Computed values

Task: estimate the r2SCAN+rVV10 result for triclinic C₃₄H₂₀F₄O₂ in No. 2 (P = 1.5 GPa).
Answer: computed direct gap Eg,dir 1.088 eV

Q: What does r2SCAN meta-GGA give for CuAgP2O4 in P1?
A: The computed direct gap Eg,dir is 3.206 eV.

Task: estimate the DFT-LDA result for monoclinic titanium trisulfide in No. 11 (+3% [010]/[001] shear strain) (remark: doubtful: the gap is so narrow that the bands may be crossed or inverted).
Answer: computed direct gap Eg,dir 0.119 eV
When unstrained TiS3 (P21/m) is measured, the band gap is 1.3 eV.

Q: What does PBE0 give for monoclinic C₃H₉BrSn in No. 11?
A: The computed direct gap Eg,dir is 6.448 eV.

Task: estimate the M06-HF result for monoclinic C₆H₆N₂O₄S in No. 9 (P = 3 GPa).
Answer: computed direct gap Eg,dir 9.118 eV

Task: estimate the GGA-PBEsol result for pseudobrookite-type TiSc₂O₅ (+2.4% equibiaxial strain in (001)).
Answer: computed direct gap Eg,dir 3.110 eV

Q: What does HSE06 hybrid DFT give for orthorhombic AuAgRb₂Cl₅F in No. 42?
A: The computed direct gap Eg,dir is 1.917 eV.

Q: What does SCAN+rVV10 give for monoclinic SnZr₂SSe₅ in No. 8?
A: The computed direct gap Eg,dir is 0.570 eV.

Task: estimate the r2SCAN meta-GGA result for rhombohedral cadmium metastannate in No. 148 (P = 10 GPa).
Answer: computed direct gap Eg,dir 2.136 eV
As measured, CdSnO3 (ilmenite, R-3) at ambient pressure has a band gap of 3.07 eV.

Q: What does r2SCAN0 give for monoclinic BiAgBaS₃ in No. 11?
A: The computed direct gap Eg,dir is 2.863 eV.

Task: estimate the HSE12s result for Pb2SnZn2Se5 in I4mm.
Answer: computed direct gap Eg,dir 1.256 eV

Q: What does DFT-LDA give for trigonal CdPbS₂ in No. 156 (P = 0.5 GPa)?
A: The computed direct gap Eg,dir is 1.719 eV.

Q: What does optPBE-vdW give for tetragonal SnZn₂SiAs₄ in No. 82?
A: The computed direct gap Eg,dir is 0.172 eV.

Task: estimate the mTASK result for In2GaAlN4 in Imm2.
Answer: computed direct gap Eg,dir 1.554 eV

Task: estimate the rev-vdW-DF2 result for rhombohedral AlInSc₃N₅ in No. 160 (P = 2 GPa).
Answer: computed direct gap Eg,dir 1.611 eV

Task: estimate the GW (G0W0@r2SCAN) result for cubic Nb₃Ba₄LiO₁₂ in No. 229.
Answer: computed direct gap Eg,dir 4.292 eV and median optical transition energy 9.688 eV